DFT results

1. Sc₆Pd₅Ge (Immm): r2SCAN states at the Fermi level per eV per atom of its element (Sc 3d) 0.65, states at the Fermi level per eV per atom of its element (Pd 4d) 0.20, states at the Fermi level per eV per atom of its element (Ge 4s) 0.023, states at the Fermi level per eV per atom of its element (Ge 4p) 0.38
2. PtTe5 (Cmmm): r2SCAN+rVV10 states at the Fermi level per eV per atom of its element (Pt 5d) 0.21, states at the Fermi level per eV per atom of its element (Te 5s) 0.014, states at the Fermi level per eV per atom of its element (Te 5p) 0.22
3. K₂Cu₂MgSe₄ (C2/m): r2SCAN states at the Fermi level per eV per atom of its element (Cu 3d) 0.79, states at the Fermi level per eV per atom of its element (Se 4p) 1.01
4. Ba₄SbS₂ (Cmcm): r2SCAN+rVV10 states at the Fermi level per eV per atom of its element (Ba 5d) 0.12, states at the Fermi level per eV per atom of its element (Sb 5s) 0.003, states at the Fermi level per eV per atom of its element (Sb 5p) 0.025, states at the Fermi level per eV per atom of its element (S 3p) 0.011
5. MoPd₂Au (R3̄m): r2SCAN states at the Fermi level per eV per atom of its element (Mo 4d) 1.77, states at the Fermi level per eV per atom of its element (Pd 4d) 0.82, states at the Fermi level per eV per atom of its element (Au 5d) 0.14
6. BaZn₃ (Pmmn): r2SCAN states at the Fermi level per eV per atom of its element (Ba 5d) 1.20, states at the Fermi level per eV per atom of its element (Zn 3d) 0.008
7. Ca₃Cu₂Zn₇ (R3̄m): r2SCAN states at the Fermi level per eV per atom of its element (Ca 3d) 0.70, states at the Fermi level per eV per atom of its element (Cu 3d) 0.097, states at the Fermi level per eV per atom of its element (Zn 3d) 0.008
8. Y₂CoZn (P4/mmm): r2SCAN states at the Fermi level per eV per atom of its element (Y 4d) 0.63, states at the Fermi level per eV per atom of its element (Co 3d) 0.25, states at the Fermi level per eV per atom of its element (Zn 3d) 0.013
9. CaAg₂Sn₂ (C2/m): r2SCAN states at the Fermi level per eV per atom of its element (Ca 3d) 0.27, states at the Fermi level per eV per atom of its element (Ag 4d) 0.077, states at the Fermi level per eV per atom of its element (Sn 5s) 0.040, states at the Fermi level per eV per atom of its element (Sn 5p) 0.52
10. SrBi₅O₉ (P1): r2SCAN+rVV10 states at the Fermi level per eV per atom of its element (Sr 4d) 0.008, states at the Fermi level per eV per atom of its element (Bi 6s) 0.034, states at the Fermi level per eV per atom of its element (Bi 6p) 0.012, states at the Fermi level per eV per atom of its element (O 2p) 0.043
11. ScCoPtSn (F4̄3m): r2SCAN states at the Fermi level per eV per atom of its element (Sc 3d) 0.35, states at the Fermi level per eV per atom of its element (Co 3d) 0.081, states at the Fermi level per eV per atom of its element (Pt 5d) 0.16, states at the Fermi level per eV per atom of its element (Sn 5s) 0.014, states at the Fermi level per eV per atom of its element (Sn 5p) 0.14
12. NbPt₉Ga₂ (P4/mmm): r2SCAN states at the Fermi level per eV per atom of its element (Nb 4d) 0.18, states at the Fermi level per eV per atom of its element (Pt 5d) 0.48, states at the Fermi level per eV per atom of its element (Ga 4s) 0.040, states at the Fermi level per eV per atom of its element (Ga 4p) 0.092
13. Ti₃Co₅P₄ (Pm): r2SCAN states at the Fermi level per eV per atom of its element (Ti 3d) 0.56, states at the Fermi level per eV per atom of its element (Co 3d) 0.42, states at the Fermi level per eV per atom of its element (P 3p) 0.091
14. Zr₂In₃ (Fdd2): r2SCAN states at the Fermi level per eV per atom of its element (Zr 4d) 0.81, states at the Fermi level per eV per atom of its element (In 5s) 0.014, states at the Fermi level per eV per atom of its element (In 5p) 0.13
15. TiAu₂Zn (Fm3̄m): r2SCAN states at the Fermi level per eV per atom of its element (Ti 3d) 1.39, states at the Fermi level per eV per atom of its element (Au 5d) 0.11, states at the Fermi level per eV per atom of its element (Zn 3d) 0.006
16. K₂TeCl₅ (Cmcm): r2SCAN+rVV10 states at the Fermi level per eV per atom of its element (Te 5s) 0.005, states at the Fermi level per eV per atom of its element (Te 5p) 0.35, states at the Fermi level per eV per atom of its element (Cl 3p) 0.045